Simulation summary

When K3Li2CuF9 (P-3m1) is calculated with HSE06, the computed electronic band gap is 0.00 eV.